Calculated properties

## Ru(0001) (clean surface), bis(ethylcyclopentadienyl)ruthenium adsorbed on a full inhibitor layer of hexamethyldisilazane (bound by SiMe3(NHSiMe3) → Si2C6H18N* + ½ H2; 1.9 per nm²), 1.57 nm² cell
transition-state theory on rev-vdW-DF2//r²SCAN+rVV10 results
remark: not checked against measurements; with estimated vibrations
log10 of the molecular desorption rate constant in s⁻¹ at 150 °C: 12.1

## β-Si3N4(0001) with 6.0 OH and 6.0 NH per nm², carrying the product of Ru(dmbd)(CO)3 → Ru(dmbd)(CO)2* + CO, H2 adsorbed, 1.50 nm² cell
transition-state theory on rev-vdW-DF2//r²SCAN+rVV10 results
remark: not checked against measurements; the slab has a lower form
log10 of the molecular desorption rate constant in s⁻¹ at 150 °C: 12.9
log10 of the molecular desorption rate constant in s⁻¹ at 250 °C: 12.8
log10 of the molecular desorption rate constant in s⁻¹ at 350 °C: 12.8
log10 of the molecular desorption rate constant in s⁻¹ at 450 °C: 12.8

## amorphous SiO2 with 4.1 OH per nm², carrying the product of O-H* + Mo(C6H6)2 → O-Mo(C6H6)(C6H6·H)*, H2 adsorbed, 1.45 nm² cell
transition-state theory on ωB97M-V//r²SCAN+rVV10 results
remark: not checked against measurements; one patch of a glass that a learned potential made; the precursor's own reaction is doubtful; the slab has a lower form
log10 of the molecular desorption rate constant in s⁻¹ at 350 °C: 13.1
log10 of the molecular desorption rate constant in s⁻¹ at 450 °C: 13.1

## Cu(111) (clean surface), tricarbonyl(trimethylenemethane)ruthenium adsorbed on a full inhibitor layer of 1,3-dimethylimidazol-2-ylidene (bound by IMe → C5H7N2* + ½ H2; 3.4 per nm²), 1.48 nm² cell
transition-state theory on optB88-vdW//r²SCAN+rVV10 results
remark: not checked against measurements; with estimated vibrations
log10 of the molecular desorption rate constant in s⁻¹ at 150 °C: 11.6
log10 of the molecular desorption rate constant in s⁻¹ at 250 °C: 12.8

## W(110) (clean surface), H2O adsorbed on a full inhibitor layer of 3-hexyne (bound by hexyne → C6H9* + ½ H2; 3.4 per nm²), 1.48 nm² cell
transition-state theory on r²SCAN+rVV10 results
remark: this method missed its lab check on layers' densities and losses
log10 of the molecular desorption rate constant in s⁻¹ at 150 °C: 12.6

## a-HfO2 with an OH site density of 6.7 sites/nm², tetrakis(dimethylamido)hafnium adsorbed on a full inhibitor layer of (diethylamino)trimethylsilane (bound by SiMe3(NEt2) + H* → SiC3H9* + C4H11N; 2.5 per nm²), 1.19 nm² cell
transition-state theory on rev-vdW-DF2//r²SCAN+rVV10 results
remark: not checked against measurements; one patch of a glass that a learned potential made; with estimated vibrations
log10 of the molecular desorption rate constant in s⁻¹ at 150 °C: 11.8

## a-Al2O3 with an OH site density of 7.2 sites/nm², dicarbonyl(methylcyclopentadienyl)(nitrosyl)molybdenum adsorbed on a full inhibitor layer of acetylacetone (enol) (bound by Hacac + OH* → C5H7O2* + H2O; 3.6 per nm²), 1.11 nm² cell
transition-state theory on rev-vdW-DF2//r²SCAN+rVV10 results
remark: not checked against measurements; one patch of a glass that a learned potential made; the slab has a lower form; with estimated vibrations
log10 of the molecular desorption rate constant in s⁻¹ at 150 °C: 12.8

## bare TiN(100), bis(ethylcyclopentadienyl)ruthenium adsorbed on a full inhibitor layer of butanethiol (bound by BuSH → C4H9S* + ½ H2; 5.6 per nm²), less one molecule per cell,, 1.78 nm² cell
transition-state theory on optB88-vdW//r²SCAN+rVV10 results
remark: not checked against measurements; the reference layer relaxed to a lower form; with estimated vibrations
log10 of the molecular desorption rate constant in s⁻¹ at 150 °C: 9.6
log10 of the molecular desorption rate constant in s⁻¹ at 250 °C: 11.3
log10 of the molecular desorption rate constant in s⁻¹ at 350 °C: 12.4